A surface Ti atom (bonded to H and 5 N; 0.1 Å above the adsorbate-free surface's top heavy atom) beside reacted tBuCOOH (split into C5H9O2 (on Ti) and H (on Ti)) on clean TiN(100) slab (surface coverage 0.86 nm⁻²) was studied in r2SCAN+rVV10 (remark: other products may be lower), where its r(Ti-H) equals 1.76 Å, its minimum Ti–N bond length equals 2.11 Å and its max. Ti-N bond distance equals 2.22 Å.

Within r2SCAN+rVV10, a surface Ti atom (bonded to H and 7 Si, and to C and Al of the adsorbate; 0.1 Å above the adsorbate-free surface's top heavy atom) beside intact adsorbed AlMe3 on TiSi₂(001) (Strukturbericht C54, clean surface) (surface coverage 0.64 nm⁻²) (remark: the thin slab distorts; the surface is metastable, as it has a lower form; a bond of the surface opens) is found to have a r(Ti-H) of 2.10 Å, a minimum Ti–Si bond length of 2.57 Å, a max. Ti-Si bond distance of 2.78 Å, a substrate–adsorbate bond distance d(Ti–C) of 2.38 Å and a substrate–adsorbate bond distance d(Ti–Al) of 2.93 Å.